{"compound": "monoclinic zirconium oxide", "space_group": "#14", "system": "Zr-site Nb, charge -1, spin 1, about C1 symmetry, nucleus: O with 3 Zr at 2.13 to 2.24 Å and 1 Nb at 2.21 Å, 2.21 Å from the atom with the most spin", "method": "r²SCAN on HSE06 geometries", "remark": "in a test radical the isotropic part was over 25% off the all-electron value", "Fermi contact hyperfine coupling a_iso of ¹⁷O [MHz]": -2.01, "¹⁷O anisotropic hfi parameter (A∥ − a)/2 [MHz]": -2.24}
{"compound": "B1 magnesium monoxide", "system": "vacancy-Ti pair (V(Mg)–Ti(Mg)), charge +2, spin 1, about C2v symmetry, nucleus: O with 6 Mg at 2.08 to 2.14 Å, 2.94 Å from the atom with the most spin, mean of 2 alike", "method": "r²SCAN on HSE06 geometries", "remark": "HSE06, which gave the structure, may spread the hole too far; in a test radical the isotropic part was over 25% off the all-electron value", "Fermi contact hyperfine coupling a_iso of ¹⁷O [MHz]": -2.27, "¹⁷O anisotropic hfi parameter (A∥ − a)/2 [MHz]": -3.48}
{"compound": "α-aluminium oxide", "space_group": "#167", "system": "Al-site Ni, charge 0, spin 1/2, about C1 symmetry, nucleus: O with 3 Al at 1.83 to 1.93 Å and 1 Ni at 1.96 Å, 1.96 Å from the atom with the most spin", "method": "PBEsol on HSE06 geometries", "Fermi contact hyperfine coupling a_iso of ¹⁷O [MHz]": -44.7, "¹⁷O anisotropic hfi parameter (A∥ − a)/2 [MHz]": -13.9, "electric quadrupole interaction constant eQV_zz/h of O-17 [MHz]": 2.89, "local spin population from Voronoi analysis [electrons]": 0.080}
{"compound": "m-hafnium dioxide", "system": "Cu-Si pair (Cuᵢ–Si(Hf)), charge +2, spin 1/2, about C1 symmetry, nucleus: O with 1 Si at 1.80 Å, 1 Cu at 1.96 Å and 2 Hf at 2.26 to 2.31 Å, 1.96 Å from the atom with the most spin", "method": "HSE06", "Fermi contact hyperfine coupling a_iso of ¹⁷O [MHz]": -41.9, "¹⁷O anisotropic hfi parameter (A∥ − a)/2 [MHz]": -15.2, "electric quadrupole interaction constant eQV_zz/h of O-17 [MHz]": 5.13, "asymmetry parameter of the electric-field-gradient (EFG) tensor": 0.29, "local spin population from Voronoi analysis [electrons]": 0.081, "spin-up minus spin-down s occupation in the atom's PAW sphere [electrons]": 0.005}
{"compound": "ZrSiO4", "space_group": "I41/amd", "system": "La on Zr's site next to a vacancy of O, charge 0, spin 1/2, about Cs symmetry, nucleus: O with 1 Si at 1.61 Å and 2 Zr at 2.15 to 2.31 Å, 1.61 Å from the atom with the most spin, mean of 2 alike", "method": "HSE06", "remark": "this charge is never the stable one", "Fermi contact hyperfine coupling a_iso of ¹⁷O [MHz]": -32.1, "¹⁷O anisotropic hfi parameter (A∥ − a)/2 [MHz]": -9.88, "electric quadrupole interaction constant eQV_zz/h of O-17 [MHz]": -3.01, "asymmetry parameter of the electric-field-gradient (EFG) tensor": 0.66, "local spin population from Voronoi analysis [electrons]": 0.058, "spin-up minus spin-down s occupation in the atom's PAW sphere [electrons]": 0.004}
{"compound": "wurtzite zinc monoxide", "space_group": "#186", "system": "Zn-site Bi, charge +2, spin 1/2, about C3v symmetry, nucleus: O with 4 Zn at 1.92 to 1.98 Å, 3.15 Å from the atom with the most spin, mean of 6 alike", "method": "PBEsol on HSE06 geometries", "remark": "another electronic state than HSE06's; not a gapped ground state in this method", "Fermi contact hyperfine coupling a_iso of ¹⁷O [MHz]": -2.84, "¹⁷O anisotropic hfi parameter (A∥ − a)/2 [MHz]": -0.53, "electric quadrupole interaction constant eQV_zz/h of O-17 [MHz]": -0.37, "local spin population from Voronoi analysis [electrons]": 0.008}
{"compound": "C-type yttrium(III) oxide", "system": "Y-site Zn, charge +2, spin 3/2, on the Y site with 6 O at a mean 2.28 Å, about C3 symmetry, nucleus: O with 1 Zn at 1.94 Å and 3 Y at 2.30 to 2.36 Å, 2.91 Å from the atom with the most spin, mean of 3 alike", "method": "DD-PBE0 on HSE06 geometries", "remark": "a lower, rearranged state exists; the ground state is unsure", "Fermi contact hyperfine coupling a_iso of ¹⁷O [MHz]": -2.12, "¹⁷O anisotropic hfi parameter (A∥ − a)/2 [MHz]": -2.39, "electric quadrupole interaction constant eQV_zz/h of O-17 [MHz]": -3.30, "local spin population from Voronoi analysis [electrons]": 0.045}
{"compound": "beta-gallia", "space_group": "#12", "system": "vacancy-Li pair (V(O)–Li(Ga)), charge +1, spin 1/2, on the Ga site with 4 O at a mean 1.84 Å and the O site with 3 Ga at a mean 1.91 Å, about C1 symmetry, nucleus: O with 1 Li at 1.87 Å and 2 Ga at 1.89 to 2.03 Å, with the most spin", "method": "HSE06", "Fermi contact hyperfine coupling a_iso of ¹⁷O [MHz]": -56.4, "¹⁷O anisotropic hfi parameter (A∥ − a)/2 [MHz]": -126, "electric quadrupole interaction constant eQV_zz/h of O-17 [MHz]": -12.5, "asymmetry parameter of the electric-field-gradient (EFG) tensor": 0.51, "local spin population from Voronoi analysis [electrons]": 0.823, "spin-up minus spin-down s occupation in the atom's PAW sphere [electrons]": 0.013}
{"compound": "HfZrO₄ (hafnium zirconate)", "space_group": "#7", "system": "Y-W pair (Y(Hf)–W(Hf)), polar orthorhombic phase, Hf and Zr in alternate (001) planes, charge 0, spin 1/2, about C1 symmetry, nucleus: O with 1 W at 2.00 Å, 2 Zr at 2.15 to 2.27 Å and 1 Hf at 2.36 Å, 2.0 Å from the atom with the most spin", "method": "PBEsol on HSE06 geometries", "Fermi contact hyperfine coupling a_iso of ¹⁷O [MHz]": 1.98, "¹⁷O anisotropic hfi parameter (A∥ − a)/2 [MHz]": -3.86, "electric quadrupole interaction constant eQV_zz/h of O-17 [MHz]": -2.44, "local spin population from Voronoi analysis [electrons]": 0.030}
{"compound": "alpha-quartz GeO2", "space_group": "P3121", "system": "S on O's site, charge +1, spin 1/2, about C1 symmetry, nucleus: O with 2 Ge at 1.73 to 1.75 Å, 3.02 Å from the atom with the most spin", "method": "PBEsol on HSE06 geometries", "remark": "a lower, rearranged state exists", "Fermi contact hyperfine coupling a_iso of ¹⁷O [MHz]": -3.06, "¹⁷O anisotropic hfi parameter (A∥ − a)/2 [MHz]": -8.02, "electric quadrupole interaction constant eQV_zz/h of O-17 [MHz]": -6.86, "local spin population from Voronoi analysis [electrons]": 0.049}
{"compound": "zircon-type hafnium(IV) silicate", "system": "Hf-site Co, charge -2, spin 3/2, about Cs symmetry, nucleus: O with 1 Si at 1.60 Å and 1 Hf at 2.03 Å, 2.33 Å from the atom with the most spin, mean of 2 alike", "method": "r²SCAN on HSE06 geometries", "remark": "in a test radical the isotropic part was over 25% off the all-electron value", "Fermi contact hyperfine coupling a_iso of ¹⁷O [MHz]": -7.02, "¹⁷O anisotropic hfi parameter (A∥ − a)/2 [MHz]": -2.16}
{"compound": "sinoite (disilicon dinitride oxide)", "system": "P-C pair (P(Si)–C(N)), charge -1, spin 1/2, about C1 symmetry, nucleus: O with 2 Si at 1.60 to 1.62 Å, 3.87 Å from the atom with the most spin", "method": "HSE06", "remark": "this charge is never the stable one", "Fermi contact hyperfine coupling a_iso of ¹⁷O [MHz]": -6.69, "¹⁷O anisotropic hfi parameter (A∥ − a)/2 [MHz]": -0.58, "electric quadrupole interaction constant eQV_zz/h of O-17 [MHz]": -5.22, "asymmetry parameter of the electric-field-gradient (EFG) tensor": 0.14, "local spin population from Voronoi analysis [electrons]": 0.006, "spin-up minus spin-down s occupation in the atom's PAW sphere [electrons]": 0.001}
{"compound": "alpha-quartz silicon(IV) oxide", "space_group": "#154", "system": "K-Ga pair (Kᵢ–Ga(Si)), charge +1, spin 1/2, about C1 symmetry, nucleus: O with 1 Si at 1.69 Å and 1 Ga at 1.93 Å, with the most spin", "method": "HSE06", "remark": "HSE06, which gave the structure, may spread the hole too far", "Fermi contact hyperfine coupling a_iso of ¹⁷O [MHz]": -46.1, "¹⁷O anisotropic hfi parameter (A∥ − a)/2 [MHz]": -111, "electric quadrupole interaction constant eQV_zz/h of O-17 [MHz]": -10.7, "asymmetry parameter of the electric-field-gradient (EFG) tensor": 0.62, "local spin population from Voronoi analysis [electrons]": 0.706, "spin-up minus spin-down s occupation in the atom's PAW sphere [electrons]": 0.011}
{"compound": "rutile TiO2", "space_group": "P42/mnm", "system": "Al on Ti's site next to interstitial H, charge -1, spin 1/2, about C1 symmetry, nucleus: O with 3 Ti at 1.87 to 2.03 Å, 2.03 Å from the atom with the most spin, the lower in isotropic coupling's size of 2 such", "method": "r²SCAN on HSE06 geometries", "remark": "in a test radical the isotropic part was over 25% off the all-electron value", "Fermi contact hyperfine coupling a_iso of ¹⁷O [MHz]": 3.57, "¹⁷O anisotropic hfi parameter (A∥ − a)/2 [MHz]": -1.93}
{"compound": "InGaZnO₄ (indium gallium zinc oxide)", "space_group": "#10", "system": "Ga-site Co, Ga and Zn ordered in rows, charge -1, spin 3/2, about Cs symmetry, nucleus: O with 2 Zn at 1.94 Å, 1 Co at 2.00 Å and 1 Ga at 2.01 Å, 2.0 Å from the atom with the most spin", "method": "PBEsol on HSE06 geometries", "Fermi contact hyperfine coupling a_iso of ¹⁷O [MHz]": -14.0, "¹⁷O anisotropic hfi parameter (A∥ − a)/2 [MHz]": -3.39, "electric quadrupole interaction constant eQV_zz/h of O-17 [MHz]": 0.95, "local spin population from Voronoi analysis [electrons]": 0.091}